Simulation summary

Formula; Symmetry; Case; Theory; G [GPa]; Young's modulus of elasticity [GPa]
In17Mo2TcSbO36; P1; -; r2SCAN meta-GGA; 64; 169
GeTiZr; P4/nmm, no. 129; non-spin-polarized; r2SCAN meta-GGA; 71.3; 182
AcRhSi3; I4mm, no. 107; -; DFT (PBEsol); 66; 167
Cl16Li12Si; I-43m, no. 217; -; r2SCAN meta-GGA; 14; 34
Cs2Hf11TaTe8; Cmmm, no. 65; -; r²SCAN+rVV10; 28; 69
(H3O)Cd(HCl)Cl2F; C2/m; -; r²SCAN+rVV10; 8; 20
CdMg8Mo15O32; Cm, no. 8; -; r²SCAN+U; 44; 122
BiCa2I; C2/c, no. 15; -; r²SCAN+rVV10; 18; 45
La6TaN8; Fm-3m; -; r2SCAN meta-GGA; 58; 151
RbTaO3; Pm-3m; -; r2SCAN meta-GGA; 138; 339
Al2CuLiSe4; Pc, no. 7; -; r²SCAN+rVV10; 24; 64
Ac2Sn2O7; Fd-3m; -; r2SCAN meta-GGA; 77; 199
Li3RbSb2Sc2Te2; R3m, no. 160; -; r²SCAN+rVV10; 26; 64
Al3GaLa2; R-3m, no. 166; -; r2SCAN meta-GGA; 47; 115
CsSc10Hf4Te24; C2/m; -; r²SCAN+rVV10; 14; 34
I3Tm; Cmcm, no. 63; -; r²SCAN+rVV10; 8; 21